* a free-standing (001) film of 6 cation layers cut from polar orthorhombic (Pca21) Hf0.5Zr0.5O2, polar axis c, Hf and Zr in alternate planes, 1×2 cell, with 2 × (OH⁻ added on the positive face and H⁺ added on the negative face), doped with 1 Si for Hf per 53 Å² cell, dopants in the middle layers: r2SCAN+rVV10 (remark: not checked against measurements; the doped film is only metastable) average effective coordination number (ECN) of silicon atoms 4.0, avg. bond length (Si) 1.668 Å, average net Bader charge per Si atom 3.20 e, mean bond-vector change far from the dopant atoms 0.09 Å
* isolated slab with 6 metal-atom layers built from bulk ferroelectric Pca21 ZrO2 in the (001) orientation, polar axis c, 1×2 cell, with 2 × (OH⁻ added on the positive face and H⁺ added on the negative face), doped with 1 Si for Zr per 53 Å² cell, dopants in the outermost cation layer at the polarization's negative face: r2SCAN+rVV10 (remark: not checked against measurements) average effective coordination number (ECN) of silicon atoms 4.0, avg. bond length (Si) 1.638 Å, average net Bader charge per Si atom 3.21 e, mean bond-vector change far from the dopant atoms 0.01 Å
* isolated slab with 6 metal-atom layers built from bulk ferroelectric Pca21 HfO2 in the (001) orientation, polar axis c, 1×2 cell, with 2 × (OH⁻ added on the positive face and H⁺ added on the negative face), doped with 1 Si for Hf per 52 Å² cell, dopants in the outermost cation layer at the polarization's negative face: r2SCAN+rVV10 (remark: not checked against measurements; includes a lasting rearrangement of the host) average effective coordination number (ECN) of silicon atoms 4.0, avg. bond length (Si) 1.635 Å, average net Bader charge per Si atom 3.22 e, mean bond-vector change far from the dopant atoms 0.01 Å